Simulation summary

## Co₃NiCu₄ in #5
EAM (force field) results
shear modulus (Hill average): 64.78 GPa
Young's modulus (Hill average): 168.6 GPa
Poisson's ratio (Hill average): 0.301
longitudinal speed of sound in a polycrystal: 5.058 km/s
transverse speed of sound in a polycrystal: 2.697 km/s
elastic Debye temperature: 398.4 K

## Bi4Sn in I4/mmm
MACE-MPA-0 (machine-learned potential) results
formation energy: 0.09 eV/atom

## Sr₂SbVO₆ in #123
GGA-PBEsol results
density: 5.872 g/cm³
mean distance to the nearest neighbour: 2.121 Å
lattice constant a: 3.953 Å
lattice constant c: 8.036 Å
mean distance from the Sr site to its 6 nearest neighbours: 2.720 Å

## Li₂CSe₃ in #193
AM05 results
density of states within about 0.4 eV of the Fermi level: 0.162 states/eV per atom

## PbMgO₂, ultrathin sheet
PBE0@PBE results
electron affinity: 1.62 eV

## Sr2TiMnO6 in P4/mmm, on the lattice of Ca2TiMnO6
GGA-PBEsol results
mean distance to the nearest neighbour: 2.028 Å
mean distance from the Sr site to its 12 nearest neighbours: 2.675 Å

## RuPdNi₂Si₄ in #6
PET-OMAD-S (machine-learned potential) results
volume: 12.9 Å³/atom

## Mg3ZnO4 in Pmm2, -0.75% biaxial strain in the (010) plane
GGA-PBE results
computed smallest direct gap: 2.962 eV